First-principles data

r2SCAN meta-GGA run on YCo5P3 (Cmcm) finished: density ρ = 6.99 g cm⁻³, atomization energy per atom = 4.91 eV per atom, total density of states (TDOS) at E_F = 0.38 per eV per atom